Calculated properties

Q: What does r2SCAN-D4/SMD//B3LYP-D4 give for Si(OH)2(NH2)(OSiH3) + H2O2 → Si(OH)2(NH2)(OOH) + SiH3(OH) (in water) (1 M in pure H2O, no dissociation, no explicit solvent waters) (remark: checked against only a few measurements)?
A: The Gibbs free energy of reaction at 25 °C is 21.9 kJ/mol.

Q: What does r2SCAN-D4/SMD//B3LYP-D4 give for the aqueous reaction HF + Cd(OH)(SH)(H2O)2 → H2S + CdF(OH)(H2O)2 (undissociated molecules at 1 mol/L in pure water, no explicit solvent) (remark: checked against only a few measurements; the continuum hydrates HF too weakly)?
A: The Gibbs free energy of reaction at 25 °C is 24.7 kJ/mol.

Task: estimate the r2SCAN-D4/SMD//B3LYP-D4 result for the aqueous reaction H2O2 + Sc(OH)2(NHScF(OH)(H2O))(H2O) → ScF(OH)(OOH)(H2O) + Sc(OH)2(NH2)(H2O) (undissociated molecules at 1 mol/L in pure water, no explicit solvent) (remark: checked against only a few measurements).
Answer: Gibbs free energy of reaction at 25 °C -68.7 kJ/mol

Q: What does ωB97M-V/C-PCM//B3LYP-D4 give for HF + GeF(OH)(GeH3)2 → GeH4 + GeF2(OH)(GeH3) (in water) (1 M in pure H2O, no dissociation, no explicit solvent waters) (remark: checked against only a few measurements)?
A: The Gibbs free energy of reaction at 25 °C is -50.1 kJ/mol.

Q: What does r2SCAN-D4/SMD//B3LYP-D4 give for the aqueous reaction HF + Si(OH)3(SiF3) → SiF4 + SiH(OH)3 (undissociated molecules at 1 mol/L in pure water, no explicit solvent) (remark: checked against only a few measurements; the continuum hydrates HF too weakly)?
A: The Gibbs free energy of reaction at 25 °C is -146.6 kJ/mol.

Q: What does ωB97M-V/C-PCM//B3LYP-D4 give for the transformation of W(O)2(OH)(NHW(O)2(OH)) into W(O)2(OH)(OP(O)(OH)2) by aqueous H3PO4 with release of W(O)2(OH)(NH2) (1 M in pure H2O, no dissociation, no explicit solvent waters) (remark: checked against only a few measurements)?
A: The Gibbs free energy of reaction at 25 °C is -30.3 kJ/mol.

Task: estimate the ωB97M-V/SMD//B3LYP-D4 result for the reaction H2O2 + Si(OH)3(OSiF2(OH)) → SiF2(OH)(OOH) + Si(OH)4 in aqueous solution (1 M in pure H2O, no dissociation, no explicit solvent waters) (remark: checked against only a few measurements).
Answer: Gibbs free energy of reaction at 25 °C 32.6 kJ/mol and Δ_rE (electronic) 40.6 kJ/mol

Task: estimate the PBE0-D3(BJ)/SMD//B3LYP-D4 result for H2O2(aq) + Ga(OH)2(NHGaF(OH)(H2O))(H2O)(aq) → GaF(OH)(OOH)(H2O)(aq) + Ga(OH)2(NH2)(H2O)(aq) (1 M in pure H2O, no dissociation, no explicit solvent waters) (remark: checked against only a few measurements).
Answer: Gibbs free energy of reaction at 25 °C 17.0 kJ/mol